DFT results

PdZn₅ in P6̄2m; r2SCAN meta-GGA; calculated band gap 0.0 eV
Ba3Gd4O9 in R3; HSE06 hybrid DFT; calculated lowest direct bandgap 4.58 eV
CrIrTe₄ in C2/m; r2SCAN+rVV10; density of electronic states at ε_F 0.52 per eV per atom
C₁₂H₁₁NO₇ in P1̄; r2SCAN+rVV10; electron density-of-states effective mass 12 m_e; electron effective density of states (Nc) at 300 K 1e+21 cm⁻³; energy difference between the first and second conduction bands 0.10 eV; hole effective mass 6.7 m_e; m*_DOS,h 11 m_e; N_v at 300 K 8.8e+20 cm⁻³